Calculated properties

- Sr3GaO2 in P21/m: r²SCAN calculated band gap 0.0 eV
- CrAsS in Pmn21: r²SCAN calculated band gap 0.4 eV
- Cs4PH2I3 in Fmm2: HSE06 calculated band gap 3.2 eV
- PtGaSi2 in P-3m1: r²SCAN calculated band gap 0.0 eV
- tetragonal Ba₂Sr₂MnFeTaWO₁₂ in #81: HSE06 calculated band gap 0.7 eV
- rhombohedral HfV₂Co in #160: r²SCAN calculated band gap 0.0 eV
- tetragonal ScIn₃S₆ in #109: r2SCAN+rVV10 calculated band gap 1.8 eV
- trigonal Fe₂TcO₅ in #165: HSE06 calculated band gap 2.4 eV